formula & method & remark & 0 K thermochemical limit for the reaction [eV] \\
\hline
gas-phase ion-pair formation e⁻ + SeCl(NMe2) → SeCl⁻ + NMe2⁺ + e⁻ & B2GP-PLYP-D3(BJ)//ωB97X-D3(BJ) & not checked against measurements; a ground state's spin is unsure; the ion is taken intact, though it has a lower isomer & 8.79 \\
gas-phase ion-pair dissociation e⁻ + GaHCl → GaH⁺ + Cl⁻ + e⁻ & CCSD(T)//ωB97X-D3(BJ) & not checked against measurements & 7.81 \\